When an ordered monolayer of the alcohol C18H38O (R-OH → RO* + ½ H2, R = octadecyl) on clean copper (100) surface (coverage 4.51 molecules nm⁻², 2 per surface cell) is calculated with rev-vdW-DF2 (remark: this kind of calculation missed its lab check), the monolayer thickness (from the uncoated surface's top atom to the molecules', not counting H) is 19.7 Å. When an O atom (bonded to 1 In, 2 Ga and 1 Zn; 2.55 Å from the defect) at interstitial H (charge -1; as H on metal; nearest metals In at 2.0 Å, In at 2.0 Å, Ga at 2.6 Å, Zn at 3.2 Å and In at 3.3 Å) in amorphous indium gallium zinc oxide with an atomic ratio of In:Ga:Zn = 2:3:1 is calculated with HSE06 on r²SCAN geometries (remark: such values missed their lab check; a learned potential made the glass; usually not the lowest form at this charge), the quadrupole coupling C_Q of ¹⁷O is 3.58 MHz. We ran r²SCAN on r²SCAN+rVV10 geometries on an O atom (bonded to Ru, and to Ga of the surface; one of 2 alike) of intact adsorbed RuO4 on bare GaAs(110) (coverage 0.74 per nm²) (remark: partly dissociated, with a bond stretched by over 18%; a bond of the surface opens) and found that its Bader charge of O (ground state) is -0.98 e, its Bader charge of O (with the core hole, counting its charge) is -0.68 e and its adsorbate's gain of Bader electrons with the core hole (which overstates the charge transfer) is 0.57. When a gain peak (mostly the O-H stretch of weakly hydrogen-bonded OH bonded to Si; the higher in wavenumber of 2 such) in the infrared difference spectrum (after less before, reacting groups only, field normal to the surface, 20 cm-1 line width) of the step O-H* + MoCl5 → O-MoCl4* + HCl on OH-terminated α-cristobalite SiO$_{2}$(101) with 4.9 single Si-OH groups per nm² (cell covering 1.6 square nanometres) is calculated with r²SCAN+rVV10 (remark: such values missed their lab check in r2SCAN+rVV10; the product may have lower forms), the harmonic wavenumber is 3731 cm-1. We ran r²SCAN+rVV10 on a free-standing (111) slab of polar orthorhombic (Pca21) HfO$_{2}$ with 6 cation layers (polar axis c, with 1 × (OH⁻ added on the positive face and H⁺ added on the negative face), doped with 2 N for O and 1 O vacancy per 45 Å² cell, dopants in the outermost cation layer at the polarization's positive face) (remark: not checked against measurements; includes a lasting rearrangement of the host; sensitive to the arrangement of H; the k-mesh can miss a band edge) and found that its ionisation energy (polarization's positive face) is 6.18 eV, its ionisation energy (polarization's negative face) is 5.59 eV, its electron affinity (polarization's positive face) is 2.16 eV, its electron affinity (polarization's negative face) is 1.56 eV and its computed band gap (counting any surface states) is 4.03 eV. We ran PBE0-D3(BJ) on r²SCAN+rVV10 geometries on the reaction B-O + CH3OH → B-OCH3 + H-O of one molecule with one B-O bond in borophosphosilicate glass (Si$_{28}$B$_{6}$P$_{4}$O$_{75}$, B:P:Si = 3:2:14) (one scissile bond (1.38 Å, chosen for a low TS), attacked B center bound to 3 O, leaving-group O to 1 B and 1 Si at 127° to the scissile bond) (remark: barely checked against measurements; the glass is a bond-switching model; probably about 0.2 eV too low, to judge by coupled cluster on molecules) and found that its transition-state energy (relative to the free gas and the empty glass) is 0.40 eV and its activation barrier (from the molecule's lowest state beside the bond) is 0.99 eV. When the aqueous cleavage of the Si-O bond of Si(SiH3)3-OH (a cluster model of silicon) by water (helped by H3PO4) (direct mechanism with no adduct intermediate, 3 additional explicit waters, etchant concentration 1 mol/L) is calculated with r²SCAN-D4/SMD//B3LYP-D4 (remark: this method missed its lab check; the change with temperature is unreliable), the log10 of the Eyring rate per bond in s⁻¹ (80 °C, 1 mol/L of etchant) is -0.1 and the log10 of the Eyring rate per bond in s⁻¹ (160 °C, 1 mol/L of etchant) is 0.3. We ran HSE06 on r²SCAN geometries on an In atom (bonded to 4 O; 4.00 Å from the defect) at interstitial H (charge -1; as a hydroxyl; nearest metals In at 2.5 Å, In at 2.5 Å, In at 2.7 Å, Zn at 2.8 Å and In at 2.9 Å) in amorphous In-Zn oxide (In:Zn = 1:1) (remark: such values missed their lab check, which had only other elements; a learned potential made the glass; it may ionize in a larger cell; metals trap two of the electrons, and in HSE06 such forms are almost never as stable as charge +1) and found that its quadrupole coupling C_Q of ¹¹⁵In is -299 MHz. We ran optB88-vdW//rev-vdW-DF2 on the reaction Ir(MeCp)(cod)* → Ir(MeCp)* + cod* on Ir(111) precovered with 7.4 O per nm² (1.61 nm² cell, cod: 1,5-cyclooctadiene) (remark: the same calculation in rev-vdW-DF2 missed its lab check on clean surfaces' barriers; DFT didn't follow the whole path; it binds differently on the clean surface; the clean surface's value is doubtful) and found that its energy of the transition state less that on the clean surface, both relative to the gas is -0.07 eV. We ran r²SCAN+rVV10 on r²SCAN geometries on an interstitial W atom in a-SiC:H with 42% H (charge q = +1, E$_{F}$ − E$_{VBM}$ = E$_{g}$/2, mean of the per-cell minimum-energy sites) (remark: not checked against measurements; the glass is a bond-switching model; an electronic state is unsure) and found that its solution energy (against bulk W) is 4.09 eV and its solution energy (against a free W atom) is -4.27 eV. When the reaction Ru(C6H6)(tmm)* → Ru(cyclo[CCHCHCHCHCH])(tmm)* + H* on Ru(0001) precovered with 10.1 H per nm² (1.59 nm² cell, tmm: trimethylenemethane) is calculated with harmonic transition-state theory on optB88-vdW//rev-vdW-DF2 (remark: the same calculation in rev-vdW-DF2 missed its lab check on clean surfaces' barriers; the barrier may be too high, as the path starts above the reactants' lowest state; the search may have missed a lower arrangement of the layer; may be too fast, as any rise to the separated fragments isn't counted), the log10 of the forward rate constant in s⁻¹ (200 °C) is 6.5, the log10 of the forward rate constant in s⁻¹ (300 °C) is 7.6 and the log10 of the forward rate constant in s⁻¹ (400 °C) is 8.4. We ran HSE06 on r²SCAN geometries on an O atom (bonded to 3 Ga; 3.17 Å from the defect) at an O vacancy with two H 3.9 and 4.1 Å away (charge 0; as two H on metals; the missing O was bonded to 3 Ga; the metals nearest to the vacant site are Ga at 2.1 Å, Ga at 2.1 Å, Ga at 2.8 Å, Ga at 2.9 Å and Ga at 2.9 Å) in amorphous In-Ga-O with In:Ga = 1:5 (remark: such values missed their lab check; a learned potential made the glass; includes a lasting rearrangement of the glass) and found that its quadrupole coupling C_Q of ¹⁷O is 6.57 MHz. When α-Ga2O3 (R-3c) with Zr on 6.25% of the Ga sites (2.6×10²¹ cm⁻³) (periodic array of neutral dopants, at the undoped r2SCAN lattice, no spin-orbit coupling) is calculated with TASK on r²SCAN geometries (remark: not checked against measurements; one dopant per cell can't show mixed charge states; dopant states pin the Fermi level, so the carrier count is an estimate), the number of free electrons per dopant is 0.82. When the reactant complex of the gas-phase oxidative addition RhCl3 + N2H4 → Rh(NH2)2Cl3 (singlet) is calculated with ωB97X-D3(BJ) (remark: a ground state's spin is unsure), the entropy at 298 K and 1 bar relative to the separated reactants is -167.4 J/(mol K). We ran DFT-LDA on a monolayer of SnS-type PbSnS$_{2}$ whose upper sublayer holds Sn and S and whose lower sublayer holds Pb and S (with the polar displacement turned along the zigzag axis, on the polar form's lattice) (remark: not checked against measurements) and found that its energy relative to the polar form is 0.68 meV per 4-atom cell. When an In atom (bonded to 5 O; 2.91 Å from the defect) at interstitial H (charge -1; as H on metal; nearest metals Ga at 1.7 Å, In at 1.9 Å, In at 2.9 Å, In at 3.2 Å and Ga at 3.6 Å) in amorphous In-Ga oxide (In:Ga = 2:1) is calculated with LAK on r²SCAN geometries (remark: such values missed their lab check, which had only other elements; a learned potential made the glass; usually not the lowest form at this charge), the quadrupole coupling C_Q of ¹¹⁵In is 153 MHz. We ran LAK on r²SCAN geometries on heavily Si-doped In$_{2}$O$_{3}$ (Ia-3) with 1.56% substitution on the In sublattice (4.8×10²⁰ cm⁻³) (ordered neutral dopants, site CN = 6 (O neighbors), undoped-host lattice (r2SCAN), site sym. -3, w/o SOC) (remark: not checked against measurements; another form is close in energy, and other methods may prefer it) and found that its Fermi level above the conduction band edge (undoped host with as many electrons in jellium) is 0.814 eV. We ran BEEF-vdW on rev-vdW-DF2 geometries on an ordered monolayer of the phosphonic acid C12H24F3O3P (R-PO(OH)2 → RPO3H* + ½ H2, R = 12,12,12-trifluorododecyl) on clean nickel (111) surface (coverage 4.81 molecules nm⁻², 1 per surface cell) (remark: this kind of calculation missed its lab check; such changes were mostly too negative) and found that its change in work function on coating is 0.90 eV. We ran r²SCAN+rVV10 on a short-circuited capacitor of tetragonal P4mm PbTiO$_{3}$ (001) between a SrO-terminated SrRuO$_{3}$(001) bottom electrode and an Ir(001) top electrode (17 cation planes thick, ending in TiO2, cubic perovskite SrRuO3 and fcc Ir strained to fit the film, abrupt single-domain model) (remark: not checked against measurements) and found that its lower principal strain of the bottom electrode to fit the film (positive if tensile) is -1.0 %, its higher principal strain of the bottom electrode to fit the film (positive if tensile) is -1.0 %, its lower principal strain of the top electrode to fit the film (positive if tensile) is 0.8 % and its higher principal strain of the top electrode to fit the film (positive if tensile) is 0.8 %. When $\mathrm{Pt_{i}}$ in WC in No. 187 is calculated with DFT (r2SCAN) (remark: not checked against measurements; it pushes an atom of C off its site), the solution energy (against bulk Pt) is 11.98 eV. When an O atom (neighbours In at 2.08 Å (which has 4 O), In at 2.10 Å (6 O), In at 2.11 Å (5 O), In at 2.23 Å (6 O); 2.82 Å from the defect) at an O vacancy (charge +2; the missing O was bonded to 4 In; nearest metals In at 2.4 Å, In at 2.6 Å, In at 2.6 Å, In at 2.7 Å and Ga at 3.8 Å) in amorphous indium gallium zinc oxide with an atomic ratio of In:Ga:Zn = 3:2:1 (1 eV line broadening, absolute energy scale set by the measured peak of ZnO) is calculated with LAK with a full core hole on r²SCAN geometries (remark: such values missed their lab check; a learned potential made the glass), the onset of the O K-edge absorption (where the cross-section reaches 0.25 Mb) is 531.75 eV, the centroid of the O K-edge absorption (over 528 to 548 eV) is 538.67 eV, the peak energy of the O K-edge absorption (1st of 4 peaks) is 534.2 eV, the peak energy of the O K-edge absorption (2nd of 4 peaks) is 536.0 eV, the peak energy of the O K-edge absorption (3rd of 4 peaks) is 537.4 eV and the peak energy of the O K-edge absorption (4th of 4 peaks) is 540.3 eV. When the etch step (*N)3Si(OH) + H2O(g) → (*N)2Si(OH)2 + *NH (H2O breaking the Si-N back bond, with a neighbouring group of the surface as the proton's relay) on NH$_{2}$/NH-terminated β-Si$_{3}$N$_{4}$(10$\bar{1}$0) (4.5 NH$_{2}$/nm², 4.5 NH/nm²) (computational cell spanning 1.32 nm² in the surface plane) is calculated with RPBE//r²SCAN+rVV10 (remark: r2SCAN+rVV10 missed its lab check on barriers), the activation barrier (from the adsorbed state) is 2.77 eV, the transition-state energy (relative to the separated reactants) is 2.56 eV and the reverse barrier is 2.32 eV. We ran r²SCAN on r²SCAN+rVV10 geometries on a Cl atom (in Cl3Si; bonded to Si, and to Zr of the surface; Cl-Si 2.13 Å, Cl-surface Zr 3.11 Å) of the adsorbed product of the step SiCl3* → SiCl2* + Cl* (earlier: Si2Cl6 dissociates at its bond to SiCl3; SiCl3 = trichlorosilyl) on pristine ($\bar{1}$11) facet of m-ZrO$_{2}$ (surface coverage 0.75 nm⁻²) (remark: the product may have lower forms) and found that its Bader charge of Cl (ground state) is -0.74 e, its Bader charge of Cl (with the core hole, counting its charge) is -0.02 e and its adsorbate's gain of Bader electrons with the core hole (which overstates the charge transfer) is 0.20. We ran r²SCAN on HSE06 geometries on the $\mathrm{Si_{Ga}}$-$\mathrm{O_{P}}$ complex in GaP (charge -1, spin 1/2, about C1 symmetry, nucleus: Ga with 3 P at 2.42 to 2.57 Å and 1 Ga at 2.81 Å, 2.81 Å from the atom with the most spin) (remark: this charge is never the stable one) and found that its net spin on the atom (in its Voronoi cell) is 0.162 electrons.